{"compound": "InGaZnO4 in the amorphous state", "system": "In atom (bonded to 5 O; to 6 O without the defect; 2.56 Å from the defect) at an O vacancy holding one H (charge -1; as H on metal; the missing O was bonded to 3 In and 1 Ga; nearest metals In at 2.1 Å, In at 2.3 Å, Ga at 2.4 Å, In at 2.6 Å and Ga at 3.7 Å)", "method": "HSE06 on r²SCAN geometries", "remark": "such values missed their lab check, which had only other elements; a learned potential made the glass; metals trap two of the electrons, and in HSE06 such forms are almost never as stable as charge +1", "C_Q (e²qQ/h) of ¹¹⁵In [MHz]": -310}